Calculated properties

[r²SCAN] Nb3Ta3Ti2C4 (P3m1, no. 156): lattice constant a = 3.104 Å, lattice constant c = 19.76 Å, density = 9.720 g/cm³, mean distance to the nearest neighbour = 2.178 Å, shortest distance from C to its first shell of neighbours = 2.156 Å, longest distance from C to its first shell of neighbours = 2.194 Å
[GGA-PBEsol] AlGa3N4 (P3m1, no. 156): lattice constant a = 3.165 Å, lattice constant c = 10.28 Å, density = 5.440 g/cm³, mean distance to the nearest neighbour = 1.925 Å, shortest distance from Al to its first shell of neighbours = 1.896 Å, longest distance from Al to its first shell of neighbours = 1.915 Å
[GGA-PBEsol] TiO2 (P3221, no. 154): lattice constant a = 5.712 Å, lattice constant c = 6.273 Å, density = 2.245 g/cm³, mean distance to the nearest neighbour = 1.808 Å; vs observed: TiO2 (rutile, P42/mnm): density = 4.17 g/cm³ (given as specific gravity)
[rev-vdW-DF2] WS2 (R3m, no. 160), at a pressure of 3 GPa: lattice constant a = 3.151 Å, lattice constant c = 17.82 Å, density = 8.063 g/cm³, mean distance to the nearest neighbour = 2.407 Å, shortest distance from W to another atom = 2.407 Å; vs observed: WS2 (3R, R3m) at ambient pressure: a = 3.16, c = 18.45 Å, density = 7.73 g/cm³